Computed values

At the r2SCAN+rVV10 level, the etch step (*Si)2SiBr2 + Br2(g) → (*Si)SiBr3 + *SiBr (Br2 breaking the Si-Si back bond; once the site has reacted with 1 HBr) on H-terminated Si(100)-(2×1) (one H per dimer atom) (simulation cell of 1.18 nm²) shows a Si-Br bond length of the shorter new bond in the product structure of 2.27 Å and a Si-Br bond length formed in the reaction, product geometry, longer of two of 2.31 Å.